| formula | system | method | remark | ¹⁷O quadrupole coupling constant (C_Q) [MHz] | quadrupolar asymmetry parameter ηQ |
|---|---|---|---|---|---|
| amorphous InGaZnO4 of low density (5.24 g/cm³) | O atom (bonded to 2 In and 1 Zn; 3.77 Å from the defect) at interstitial H (charge -1; as H on metal; nearest metals Ga at 1.5 Å, Ga at 2.8 Å, Zn at 3.0 Å, Ga at 3.1 Å and Zn at 3.7 Å) | r2SCAN | such values missed their lab check; a learned potential made the glass; usually not the lowest form at this charge | 3.21 | 0.80 |